Calculated properties

With r²SCAN, we obtain for CaCu2F6 in I4/mmm a CBM effective mass of 3.80 m0.
Calculations on MgCo2P2O8F2 in No. 2 with r2SCAN+U yield a single-crystal elastic constant C45 of -0.8 GPa, a single-crystal elastic constant C46 of -9.2 GPa and a single-crystal elastic constant C56 of 2.1 GPa.
With r²SCAN, we obtain for RuSr3LiO6 in No. 167 a main component V_zz of the EFG tensor at Li of -0.082 ×10²¹ V/m², a η of the EFG at Li of 0.00, a magnitude of the Li quadrupole coupling constant of 0.079 MHz, a frequency of the uppermost Li NQR line of 0.039 MHz, a main component V_zz of the EFG tensor at Sr of -4.76 ×10²¹ V/m² and a η of the EFG at Sr of 0.91.
Calculations on SnIrY3 in No. 63 with r²SCAN yield an interband part of Im ε(ω) at a photon energy of 0.5 eV of 47, an interband part of Im ε(ω) at a photon energy of 0.75 eV of 28, an interband part of Im ε(ω) at a photon energy of 1 eV of 26, an interband part of Im ε(ω) at a photon energy of 1.25 eV of 29, an interband part of Im ε(ω) at a photon energy of 1.5 eV of 20 and an interband part of Im ε(ω) at a photon energy of 2 eV of 17.
With r²SCAN, we obtain for Pd2Ti3Si3 in No. 63 an interband part of Im ε(ω) at a photon energy of 0.5 eV of 46, an interband part of Im ε(ω) at a photon energy of 0.75 eV of 43, an interband part of Im ε(ω) at a photon energy of 1 eV of 34, an interband part of Im ε(ω) at a photon energy of 1.25 eV of 29, an interband part of Im ε(ω) at a photon energy of 1.5 eV of 27 and an interband part of Im ε(ω) at a photon energy of 2 eV of 19.
Calculations on Cu13As2 in No. 2 with r²SCAN yield a 3d orbital population per Cu atom (occupied states) of 9.8, a normalized first moment of the occupied Cu 3d projected density of states about E_F of -3.18 eV, a 4s orbital population per As atom (occupied states) of 1.8, a normalized first moment of the occupied As 4s projected density of states about E_F of -11.50 eV, a 4p orbital population per As atom (occupied states) of 4.0 and a normalized first moment of the occupied As 4p projected density of states about E_F of -4.72 eV.
With r²SCAN, we obtain for L11 PdPt in R-3m a closest Pd–Pd contact distance of 2.76 Å and a closest Pt–Pt contact distance of 2.76 Å.
Calculations on PtPdGe2 in No. 11 with r²SCAN yield an atomic volume of 16.3 Å3/atom.
With r²SCAN, we obtain for Al3PdZr3Si2 in No. 189 a 3p orbital population per Si atom (occupied states) of 3.0 and a normalized first moment of the occupied Si 3p projected density of states about E_F of -3.71 eV.
Calculations on PbZn5Nd2 in No. 63 with r²SCAN yield a free-carrier plasma frequency of 2.97 eV, a root-mean-square Fermi velocity of 4.28 ×10⁵ m/s, a ρ·λ of 26.5 ×10⁻¹⁶ Ω m², a lowest plasma frequency ω_p of 1.79 eV, a maximum plasma frequency of 4.06 eV and a figure of merit ρλ along the optimal transport axis of 14.5 ×10⁻¹⁶ Ω m².
Calculations on Ir5Ca2Si4 in No. 69 with r²SCAN yield an Ir–Si nearest-neighbor distance of 2.36 Å and a Ca–Si nearest-neighbor distance of 3.22 Å.
Calculations on Cs2Ac2PaS6 in C2/m with r2SCAN+rVV10 shifted to the HSE06 gap yield a RI (long-wavelength limit) of 2.02, a high-frequency dielectric constant of 4.08, a RI at 589 nm of 2.15, a long-wavelength birefringence of 0.123, a birefringence at 589 nm of 0.228 and a direct-transition absorption onset at α = 1 × 10⁴ cm⁻¹ of 2.22 eV.
With r2SCAN+rVV10, we obtain for Y2SbS in No. 166 a reflectivity at 450 nm of 34 %, a reflectivity at 550 nm of 27 %, a reflectivity at 633 nm of 29 % and a reflectivity at 650 nm of 30 %.
Calculations on CdCuCsF6 in No. 74 with r2SCAN shifted to the HSE06 gap yield a refractive index n_a at 589 nm of 1.80, a refractive index for 589 nm light polarised parallel to the b-axis of 1.66 and a refractive index along the c axis at 589 nm of 1.68.
Calculations on MgMoF6 in P-31c with r2SCAN+U yield a density ρ of 3.83 g/cm3.
With r²SCAN, we obtain for Zn9Ru2Ca3 in No. 71 a main component V_zz of the EFG tensor at Ru of 1.36 ×10²¹ V/m², a η of the EFG at Ru of 0.24, a magnitude of the Ru quadrupole coupling constant of 15.2 MHz and a frequency of the uppermost Ru NQR line of 4.50 MHz.
With r²SCAN, we obtain for MoTaRbO6 in No. 74 a r2SCAN gap without SOC of 2.57 eV.
With r²SCAN, we obtain for BZO in No. 148 a main component V_zz of the EFG tensor at Ba of 1.99 ×10²¹ V/m², a η of the EFG at Ba of 0.00, a magnitude of the Ba quadrupole coupling constant of 11.4 MHz, a frequency of the uppermost Ba NQR line of 5.68 MHz, a main component V_zz of the EFG tensor at Zr of -1.59 ×10²¹ V/m² and a η of the EFG at Zr of 0.00.
Calculations on YMoN3 in Ama2 with HSE yield a theoretical bandgap energy of 1.98 eV.
With r²SCAN, we obtain for Ca3Ag2Al4 in C2/m an interband part of Im ε(ω) at a photon energy of 3 eV of 7.6 and an interband part of Im ε(ω) at a photon energy of 5 eV of 4.4.
With r²SCAN, we obtain for strontium amide in No. 141 a density ρ of 2.41 g/cm3. When it is measured, the density is 2.45 g/cm³ (anatase type, pycnometry).
With r²SCAN, we obtain for CeCuSn in P63mc a 5d orbital population per Ce atom (occupied states) of 2.2, a normalized first moment of the occupied Ce 5d projected density of states about E_F of -2.37 eV, a 4f orbital population per Ce atom (occupied states) of 1.2, a normalized first moment of the occupied Ce 4f projected density of states about E_F of -0.48 eV, a 3d orbital population per Cu atom (occupied states) of 9.7 and a normalized first moment of the occupied Cu 3d projected density of states about E_F of -3.14 eV.
Calculations on SnBiCa2O6 in No. 146 with r²SCAN yield a single-crystal elastic constant C15 of -6.0 GPa.
Calculations on SnPbRb2Cl6 in No. 14 with r2SCAN+rVV10 yield a main component V_zz of the EFG tensor at Sn of 1.02 ×10²¹ V/m² and a η of the EFG at Sn of 0.75.